[DFT (PBEsol)] interstitial O at the asymmetric 35.4° grain boundary (1 -4 1)/(-11 -4 5) (Σ27) in fcc Rh, site ranked 132 of 146 from the most stable by a learned potential, 1.09 solute atoms per nm² (remark: not checked against measurements): E_seg relative to the most stable site in bulk Rh (negative if bound) = -0.20 eV